DFT results

crystal & symmetry & system & functional & remark & result \\
\hline
clean (10$\bar{1}$0) surface of AlN & - & surface Al atom (bonded to 3 N, and to C of the adsorbate; 0.2 Å above the adsorbate-free surface's top heavy atom) beside reacted SiMe4 (split into C3H9Si (on Al and N) and CH3 (on Al)), coverage 1.08 per nm² & HSE06 ΔSCF on r2SCAN+rVV10 geometries & its lab check passed, but had no case like this; other products may be lower & core-level Al 2p3/2 binding-energy shift (relative to the substrate's own line) 0.34 eV \\
vacuum-separated Hf$_{0.5}$Zr$_{0.5}$O$_2$ ($\bar{1}$01) slab containing 8 cation layers and constructed from the monoclinic structure (space group P21/c) & - & Hf and Zr in alternate planes, with 1 × (O added as a peroxide) on each face per 35 Å² cell & r2SCAN+rVV10 & not checked against measurements & change from the bulk in the spacing between cation layers 1 and 2 (counted from the face with the higher vacuum level) -7.3 %; change from the bulk in the spacing between cation layers 2 and 3 (counted from the face with the higher vacuum level) 2.8 %; change from the bulk in the spacing between cation layers 3 and 4 (counted from the face with the higher vacuum level) 0.9 %; change from the bulk in the spacing between cation layers 4 and 5 (counted from the face with the higher vacuum level) -0.3 %; change from the bulk in the spacing between cation layers 5 and 6 (counted from the face with the higher vacuum level) 2.1 %; change from the bulk in the spacing between cation layers 6 and 7 (counted from the face with the higher vacuum level) 1.2 % \\
ZnInGaO$_4$ & R3m & Se replacing O, on the 3a site with 1 Ga + 3 Zn neighbours at a mean 1.98 Å, in the growth that favours it most, with chemical potentials relative to the elements of 0 eV for Se and -1.58 eV for O & r2SCAN with HSE06 band edges & a lower state may be missing; not checked against measurements & formation energy with Fermi level at valence band top (charge +2) -0.15 eV; formation energy with Fermi level at valence band top (charge +1) 0.80 eV; formation energy with Fermi level at valence band top (charge 0) 2.01 eV; formation energy with Fermi level in mid gap 2.01 eV \\
InP (F-43m) with C on 3.12% of the In sites (6.1×10²⁰ cm⁻³) & - & periodic array of neutral dopants, at the undoped r2SCAN+rVV10 lattice, site symmetry 3m, no spin-orbit coupling & LAK on r2SCAN geometries & not checked against measurements; another form is close in energy, and other methods may prefer it; the conduction band edge is ill-defined & shift on doping of the lowest level into which the conduction band edge splits (minority spin) -0.383 eV; spectral weight of the lowest level into which the conduction band edge splits (minority spin) 34 %; shift on doping of the second-lowest level into which the conduction band edge splits (minority spin) -0.194 eV; spectral weight of the second-lowest level into which the conduction band edge splits (minority spin) 28 %; shift on doping of the third-lowest level into which the conduction band edge splits (minority spin) 0.394 eV; spectral weight of the third-lowest level into which the conduction band edge splits (minority spin) 30 % \\